Calculations on a MgGeO3 ilmenite(10-11) slab (4.1 Å slab) with HSE06+BSE yield a binding energy of the lowest direct exciton of 1.669 eV and an energy of the lowest bright exciton of 3.215 eV.

With HSE06+BSE, we obtain for Zn3Ba4F14 (P-62m) a binding energy of the lowest direct exciton of 1.689 eV, an energy of the lowest bright exciton of 6.216 eV and a refractive index at 589 nm with excitons of 1.591.

With HSE06+BSE, we obtain for a 2D sheet of ordered MoS0.5SeTe0.5 (Cm) (1L) a binding energy of the lowest direct exciton of 0.487 eV and an energy of the lowest bright exciton of 1.430 eV.

Calculations on a SrO2(100) slab (Immm) (6.3 Å slab) with HSE06+BSE yield a binding energy of the lowest direct exciton of 1.929 eV and an energy of the lowest bright exciton of 2.437 eV.

With HSE06+BSE, we obtain for ScNaNbVO7 (P1) a binding energy of the lowest direct exciton of 1.692 eV, an energy of the lowest bright exciton of 3.689 eV and a refractive index at 589 nm with excitons of 2.123.

Calculations on Sr3Al3Si2NbO14 (P321) with HSE06+BSE yield a binding energy of the lowest direct exciton of 1.760 eV, an energy of the lowest bright exciton of 3.947 eV, a reflectance at 589 nm of 9.115 % and a refractive index at 589 nm of 1.865.

Calculations on a ZnTl2F4(001) slab (I4/mmm) (6.9 Å slab) with HSE06+BSE yield a binding energy of the lowest direct exciton of 1.416 eV and an energy of the lowest bright exciton of 3.900 eV.

With HSE06+BSE, we obtain for an AlCuSTe(010) slab (Cc) (4.0 Å slab) a binding energy of the lowest direct exciton of 1.362 eV and an energy of the lowest bright exciton of 1.921 eV.

Calculations on AgK3H4 (Imm2) with HSE06+BSE yield a binding energy of the lowest direct exciton of 0.768 eV and an energy of the lowest bright exciton of 2.420 eV.

With HSE06+BSE, we obtain for an ordered Mg0.5Zn0.5S(010) slab (Pmc21) (6.8 Å slab) a binding energy of the lowest direct exciton of 0.912 eV and an energy of the lowest bright exciton of 3.106 eV.

Calculations on a 2D sheet of Mo2WS6 (Cm) (1L) with G0W0+BSE yield a binding energy of the lowest direct exciton of 0.509 eV and an energy of the lowest bright exciton of 2.084 eV.

With HSE06+BSE, we obtain for a 2D sheet of HfTeHI (R3m) (2 monolayers) a binding energy of the lowest direct exciton of 0.350 eV.

With HSE06+BSE, we obtain for a 2D sheet of ordered MoS0.5Se1.5 (Pmc21) (1L) a binding energy of the lowest direct exciton of 0.509 eV and an energy of the lowest bright exciton of 1.587 eV.

Calculations on a sheet of Li2PdI6 (P-31m) (1 layer) with HSE06+BSE yield a binding energy of the lowest direct exciton of 1.090 eV and an energy of the lowest bright exciton of 0.698 eV.

Calculations on the (010) surface of Cu2CdGeS3Se (Cm) (3.9 Å film) with HSE06+BSE yield a binding energy of the lowest direct exciton of 1.480 eV and an energy of the lowest bright exciton of 1.879 eV.

Calculations on a 2D sheet of ordered GaSe0.5S0.5 (P2/m) (1L) with G0W0+BSE yield a binding energy of the lowest direct exciton of 0.632 eV.

Calculations on MoPb2O5 (I4mm) with HSE06+BSE yield a binding energy of the lowest direct exciton of 0.995 eV, an energy of the lowest bright exciton of 2.403 eV and an onset of strong absorption (10 per μm) of 2.255 eV.

With HSE06+BSE, we obtain for a PtLi2H6(111) slab (Fm-3m) (7.6 Å slab) a binding energy of the lowest direct exciton of 1.187 eV and an energy of the lowest bright exciton of 4.130 eV.

With HSE06+BSE, we obtain for a 2D sheet of Nb3SBr7 (P3m1) (1L) a binding energy of the lowest direct exciton of 1.149 eV.

With HSE06+BSE, we obtain for an AuKC2(110) slab (P4/mmm) (6.0 Å slab) a binding energy of the lowest direct exciton of 1.695 eV and an energy of the lowest bright exciton of 2.218 eV.

Calculations on a 2D sheet of Ge2SnF8 (C2/m) (1L) with HSE06+BSE yield a binding energy of the lowest direct exciton of 2.180 eV and an energy of the lowest bright exciton of 3.271 eV.

With HSE06+BSE, we obtain for PbBa2F6 (Immm) a binding energy of the lowest direct exciton of 1.470 eV, an energy of the lowest bright exciton of 5.208 eV and a refractive index at 589 nm with excitons of 1.724.

With HSE06+BSE, we obtain for Sc2Mg3SiO8 (Cm) a binding energy of the lowest direct exciton of 0.512 eV, an energy of the lowest bright exciton of 5.192 eV and a refractive index at 589 nm with excitons of 1.906.

With HSE06+BSE, we obtain for an ordered In0.5Al0.5Se(010) slab (P-1) (5.0 Å slab) a binding energy of the lowest direct exciton of 0.792 eV and an energy of the lowest bright exciton of 1.590 eV.